First-principles data

crystal & space group & theory & ΔE to next VB (same spin) [eV] \\
\hline
tetragonal Mg14ZnCoO16 & P4/mmm, #123 & r²SCAN+U & 0.01 \\
trigonal RbMgRuCl6 & P312, #149 & r²SCAN+rVV10 & 0.00 \\